{"compound": "TaNb3O8", "space_group": "Immm", "system": "(001) surface, 3.5 Å film", "method": "optPBE-vdW", "remark": "doubtful: it includes the strain energy of another functional's geometry", "surface energy [J m-2]": 1.38}
{"compound": "ThRh2B2C", "space_group": "I4/mmm", "system": "(100) surface, 7.7 Å film", "method": "MS-B86bl", "remark": "doubtful: it includes the strain energy of another functional's geometry", "surface energy [J m-2]": 2.21}
{"compound": "CeSi2", "space_group": "I41/amd", "system": "(110) surface, 5.7 Å film", "method": "HSE06", "remark": "doubtful: it includes the strain energy of another functional's geometry", "surface energy [J m-2]": 1.00}
{"compound": "(110)-oriented Y3PdZn2 surface", "space_group": "P4/mmm, tetragonal", "system": "5.0 Å film", "method": "MACE-MPA-0 (machine-learned potential)", "surface energy [J m-2]": 0.95}
{"compound": "(110)-oriented WSnS3Se surface", "space_group": "Imm2, orthorhombic", "system": "15.3 Å film", "method": "rev-vdW-DF2", "remark": "doubtful: it includes the strain energy of another functional's geometry", "surface energy [J m-2]": 0.38}
{"compound": "(010)-oriented MnNi5 surface", "space_group": "Cmmm, orthorhombic", "system": "5.2 Å film", "method": "MEAM (force field)", "surface energy [J m-2]": 1.91}
{"compound": "(10-10)-oriented Sc4IrCu2Zn surface", "space_group": "R-3m, rhombohedral", "system": "5.3 Å film", "method": "HSE06", "remark": "doubtful: it includes the strain energy of another functional's geometry", "surface energy [J m-2]": 1.61}
{"compound": "(010)-oriented ScZnSn surface", "space_group": "Pnma, orthorhombic", "system": "6.4 Å film", "method": "MACE-MPA-0 (machine-learned potential)", "surface energy [J m-2]": 0.84}
{"compound": "(11-20)-oriented LiBeAs surface", "space_group": "P63mc, hexagonal", "system": "9.6 Å film", "method": "GGA-PBEsol", "surface energy [J m-2]": 0.94}
{"compound": "(001)-oriented ZnVO3 surface", "space_group": "P-1, triclinic", "system": "15.0 Å film", "method": "PET-OMat-S (machine-learned potential)", "surface energy [J m-2]": 0.45}
{"compound": "Pt2Ag", "space_group": "P21/m", "system": "(001) surface, 8.3 Å film", "method": "EAM (force field)", "surface energy [J m-2]": 1.61}
{"compound": "(010)-oriented sigma-nickel diphosphate surface", "system": "9.8 Å film", "method": "r2SCAN+rVV10", "remark": "not the ground state", "surface energy [J m-2]": 0.93}